Calculations on an O atom (bonded to 2 In and 1 Zn; 2.13 Å from the defect) at interstitial H (charge -1; as a hydroxyl; nearest metals In at 2.7 Å, In at 2.7 Å, In at 2.9 Å, In at 3.3 Å and In at 3.3 Å) in indium zinc oxide (amorphous, 5 In per 1 Zn) with r2SCAN (remark: such values missed their lab check; a learned potential made the glass; metals trap two of the electrons, and in HSE06 such forms are almost never as stable as charge +1; includes a lasting rearrangement of the glass) yield a ¹⁷O QCC (C_Q) of -3.87 MHz and a quadrupolar asymmetry of 0.59.
With RPBE on rescaled rev-vdW-DF2 geometries, we obtain for inward H diffusion at W(100) (H coverage 1.2 atoms/nm², from the most stable surface site to the most stable subsurface site up to 2.15 Å deep) (remark: the same calculation in rev-vdW-DF2 missed its lab check) an overall activation barrier E_a (not ZPE-corrected) of 1.68 eV.
Calculations on the reaction Ga(CH3)2* + H* → GaCH3* + CH4(g) (elimination from an adsorbed fragment; the group's CH3 leaves with the other site's H, and its Ga atom bonds to that site) at the two atoms of one dimer (Si-Ga(CH3)2 and Si-H) on otherwise H-covered Si(001)-2×1 (2.36 nm² cell) with RPBE//r2SCAN+rVV10 (remark: not checked against measurements) yield a reaction energy to the separated products of 0.48 eV, an energy of reaction to the adsorbed products, without desorption of 0.64 eV and an E_des of the gas-phase product of -0.16 eV.
Calculations on the band of the W-F stretch of F bonded to W (the lower in wavenumber of 2 such; one mode per cell) at the reacting site after the step O-H* + O-WF5* → (O)2WF4* + HF (earlier: WF6 binds at O-H and loses F as HF) on amorphous InGaZnO4 surface model (OH coverage = 6.9 nm⁻²) (computational cell 1.2 nm² in area) with r2SCAN+rVV10 (remark: such values missed their lab check in r2SCAN+rVV10; one small patch, and a learned potential made the glass; the product may have lower forms) yield an ω_harm of 610 cm^-1 and a harmonic wavenumber ν̃ of the deuterated analogue (D instead of H) of 607 cm^-1.
With RPBE on r2SCAN+rVV10 geometries, we obtain for a shorted FeCAP made of (001)-oriented Pca21 Hf0.5Zr0.5O2 and (111)-oriented, titanium-terminated TiN electrodes (thickness 8 cation planes, ordered alloy, rock-salt TiN strained to the film's in-plane lattice, abrupt single-domain, P relative to the cubic fluorite reference, W in place of the metal of the top interface's first electrode plane, P oriented away from the top interface) (remark: not checked against measurements; the film became distorted at an interface) an out-of-plane electric field in the film (negative when opposite to the polarization) of -4.9 MV/cm.
With HSE06//r2SCAN+rVV10, we obtain for initially bare diamond(100), with symmetric dimers (2×1), after adsorbing 7.9 HCl per nm² (1.01 nm² cell) (remark: r2SCAN+rVV10 missed its lab check on level shifts; r2SCAN+rVV10's magnetism here may be an artefact) a vacuum potential energy step change from the unmodified surface, relative to the deep-slab potential of -0.43 eV.
Calculations on a substitutional rhenium impurity at the zirconium site (Re_Zr) in HfZrO4 (HZO) [P21] (chemically ordered alloy) with r2SCAN yield a Bader charge of the Re atom in charge state +3 of 3.06 e, a Bader charge of the Re atom in charge state +2 of 2.83 e, a Bader charge of the Re atom in charge state +1 of 2.59 e, a Bader charge of the Re atom in charge state 0 of 2.27 e, a Bader charge of the Re atom in charge state -1 of 1.85 e and a Bader charge of the Re atom in charge state -2 of 1.41 e.
Calculations on the vapor-phase conversion of [Co(tmeda)Cl2] and SiH2Cl2 into [CoH(tmeda)Cl] and SiHCl3 via exchange of ligands (tmeda: tetramethylethylenediamine) with transition-state theory with Eckart tunneling on PW6B95-D3(BJ)//ωB97X-D3(BJ) (remark: not checked against measurements) yield a log₁₀ of the rate coefficient in cm³ molecule⁻¹ s⁻¹ at 100 °C in the high-pressure limit of -24.9, a log₁₀ of the rate coefficient in cm³ molecule⁻¹ s⁻¹ at 200 °C in the high-pressure limit of -23.1, a log₁₀ of the rate coefficient in cm³ molecule⁻¹ s⁻¹ at 300 °C in the high-pressure limit of -21.9 and a log₁₀ of the rate coefficient in cm³ molecule⁻¹ s⁻¹ at 400 °C in the high-pressure limit of -21.0.
With HISS, we obtain for substitutional Ga on the Si site near the interface of SiO2 on the polar faces of Al0.25Ga0.75N (2.3 Å into a-SiO2 from interface 1, where SiO2 meets the metal-polar (0001) face of Al0.25Ga0.75N, site with 4 bonds to O) (remark: one site in one model; involves a charge at which the stack's own anions bond to each other; not converged with the cell's size; the same calculation in HSE06 missed its lab check) an ε(+1/-1) − E_VBM, Al0.25Ga0.75N of 0.82 eV.
Calculations on (Sr, Hf) co-substituted perovskite BaTiO3 (2 Sr on Ba sites and 2 Hf on Ti sites per 8 formula units) (one fully relaxed SQS supercell, Cm symmetry, a_pc ≤ b_pc ≤ c_pc) with LDA (remark: not checked against measurements; the cell is polar, so this may be a frozen ferroelectric's response; includes local shifts around the defects) yield an ionic dipole moment per unit volume from formal charges of 19.2 μC cm⁻².
Calculations on an O atom (bonded to 1 Ga and 2 Zn; 1.89 Å from the defect) at interstitial H (charge +1; as a hydroxyl; nearest metals Zn at 2.4 Å, Zn at 2.6 Å, Zn at 3.1 Å, Ga at 3.1 Å and Zn at 3.1 Å) in gallium zinc oxide (amorphous, 1 Ga per 5 Zn) with r2SCAN (remark: such values missed their lab check; a learned potential made the glass) yield a ¹⁷O QCC (C_Q) of 3.26 MHz and a quadrupolar asymmetry of 0.32.
With rev-vdW-DF2, we obtain for an ordered monolayer of the phosphonic acid C6H2F5O3P (R-PO(OH)2 → RPO3H* + ½ H2, R = pentafluorophenyl) on adsorbate-free Au(111) surface (molecules packed at 3.92 per nm², 2 to a cell) (remark: not checked against measurements; without the herringbone reconstruction) a grafting energy per molecule from the vapour onto the ungrafted surface (favourable when negative) of -0.79 eV, an areal reaction energy ΔE/A (uncoated surface and gas as reference, ΔE < 0 favorable) of -3.1 eV/nm² and a bare-substrate work function of 5.49 eV.
With LAK on r2SCAN geometries, we obtain for a Zn atom (bonded to 4 O; 3.71 Å from the defect) at an O vacancy holding two H (charge +2; as one H on metal and a hydroxyl; the missing O was bonded to 3 In; nearest metals In at 1.9 Å, In at 2.3 Å, In at 2.7 Å, Zn at 3.3 Å and Zn at 3.4 Å) in indium zinc oxide (amorphous, 1 In per 1 Zn) (remark: such values missed their lab check; a learned potential made the glass; includes a lasting rearrangement of the glass) a C_Q(⁶⁷Zn) of 40.9 MHz.
With PBEsol on rescaled r2SCAN geometries, we obtain for an interstitial boron atom (B_i) in NbC (niobium carbide) [Fm-3m] (lowest-energy site, B coordinated by 3 C and 1 Nb, B from B2H6 with H2 as by-product) (remark: not checked against measurements; the defect's cell may have distorted, which slightly raises its energy) a dissolution energy neglecting zero-point vibrations of 3.18 eV and a zero-point-corrected dissolution energy (zero-point term from r²SCAN) of 2.88 eV.
With rev-vdW-DF2, we obtain for an ordered monolayer of the amine C6H7N (R-NH2 → RNH2*, R = phenyl) on adsorbate-free θ-phase TaN(0001) with Ta as the top layer (molecules packed at 3.36 per nm², 1 to a cell) (remark: not checked against measurements) a bare-substrate work function of 5.28 eV.
With r2SCAN on r2SCAN+rVV10 geometries, we obtain for the reaction B-O + CH3OH → B-OCH3 + H-O of one molecule with one B-O bond in BPSG dielectric containing three boron and two phosphorus atoms per 14 silicon atoms (represented by Si28B6P4O75) (one scissile bond (1.37 Å, chosen for a low TS), attacked B center bound to 3 O, leaving-group O to 1 B and 1 Si at 125° to the scissile bond) (remark: barely checked against measurements; the glass is a bond-switching model; probably about 0.2 eV too low, to judge by coupled cluster on molecules) a reaction barrier measured from the free molecule and the empty glass of 0.85 eV and an activation energy E_a from the lowest-energy pre-reaction state at the bond of 1.16 eV.